Computed values

When Mo1 O6 Rh2 [#136] is calculated with r²SCAN, the shear elastic modulus is 68.2 GPa, the E is 188 GPa, the ν is 0.38, the mass per unit volume is 6.85 g/cm3, the bulk modulus B is 251 GPa and the elastic anisotropy index Aᵁ is 11.